First-principles data

[MACE-MPA-0 (machine-learned potential)] Pd9PtFe2 (P4/mmm): bulk modulus = 174 GPa
[DFT-PBEsol] VTaO5 (I4mm), in the TaNbO5 lattice (remark: doubtful: the gap is so narrow that the bands may be crossed or inverted): calculated band gap = 0.03 eV
[rVV10] Mo2SSeTe2 (Cm), +6.75% shear strain between [100] and [010]: calculated band gap = 0.51 eV
[SevenNet-l3i5+D3(BJ) (machine-learned potential)] cubic HfSrO3 (Pm-3m): energy of formation = -3.46 eV per atom [experiment: HfSrO3 (Pnma): formation enthalpy -426.26 kcal/mol (298 K)]